Relaxed structures from a DFT study of the aqueous cleavage of the Si-N bond of Si(OH)3-NHSiH3 (a cluster model of silicon nitride) by water; no further explicit waters

They can include metastable forms and fragments. Learned potentials proposed many of the starting structures.

The reactants' complex (9 H, 1 N, 4 O and 2 Si atoms, singlet), relaxed in B3LYP-D4 in a continuum of water:
16
pbc="F F F"
O -0.539 -0.704 -0.387
Si -0.18 0.717 0.331
O -0.348 2.001 -0.687
O -1.251 1.158 1.502
N 1.403 0.481 0.923
Si 2.455 -0.882 0.713
O -2.793 -0.942 -1.851
H -1.373 -0.785 -0.918
H 0.208 2.016 -1.48
H -1.309 0.594 2.287
H 1.792 1.242 1.481
H 3.742 -0.553 1.374
H 2.707 -1.172 -0.722
H 1.904 -2.119 1.324
H -3.588 -0.766 -1.323
H -2.828 -0.285 -2.565

The products' complex (9 H, 1 N, 4 O and 2 Si atoms, singlet), relaxed in B3LYP-D4 in a continuum of water:
16
pbc="F F F"
O -1.85 -1.545 -0.213
Si -1.491 -0.13 -0.962
O 0.01 -0.057 -1.57
O -2.437 0.137 -2.276
N 2.103 -0.165 0.181
Si 1.65 0.391 1.779
O -1.759 0.938 0.254
H -1.783 -2.363 -0.726
H 0.787 -0.102 -0.927
H -3.399 0.116 -2.161
H 2.406 -1.142 0.137
H 0.564 -0.491 2.264
H 2.765 0.361 2.763
H 1.17 1.785 1.646
H 2.821 0.398 -0.283
H -1.556 1.871 0.094

An intermediate (9 H, 1 N, 4 O and 2 Si atoms, singlet), relaxed in B3LYP-D4 in a continuum of water:
16
pbc="F F F"
O 1.097 -1.035 -0.225
Si 0.693 0.595 -0.176
O 0.127 1.287 1.239
O 0.376 1.35 -1.641
N -1.209 -0.106 -0.354
Si -1.662 -1.503 0.683
O 2.291 1.21 0.057
H 2.031 -1.219 -0.048
H 0.81 1.77 1.726
H 1.091 1.929 -1.94
H -1.342 -0.353 -1.342
H -0.946 -1.417 1.968
H -3.123 -1.428 0.921
H -1.336 -2.739 -0.053
H -1.836 0.69 -0.196
H 2.939 0.971 -0.619
